Simulation summary

cubic Mg3HgTe4 (P-43m, No. 215) by r2SCAN's harmonic phonons -> ΔE_g(ZPR) at fixed lattice constants with r²SCAN phonons -71 meV, phonon-induced bandgap shift ΔE_g at T = 300 K (r2SCAN phonons, no thermal expansion) -192 meV
SrSi7P10 (P1) by r2SCAN's harmonic phonons -> ΔE_g(ZPR) at fixed lattice constants with r²SCAN phonons -95 meV, phonon-induced bandgap shift ΔE_g at T = 300 K (r2SCAN phonons, no thermal expansion) -179 meV